First-principles data

crystal, space group, functional, mean atomic volume [A^3/atom]
Tl₂SrZn₂S₄, "C2/m, no. 12", DFT-PBEsol, 24.4